Within r²SCAN, Hf₃C₂ (Fddd) is found to have a heat of formation of -0.93 eV/atom.
cadmium diarsenide (CdAs₂) (I4₁22) was studied in HSE06+D3, where its heat of formation equals -0.07 eV/atom. Measurements on it find a formation enthalpy of -17.5 kJ/mol (tetragonal, 298 K).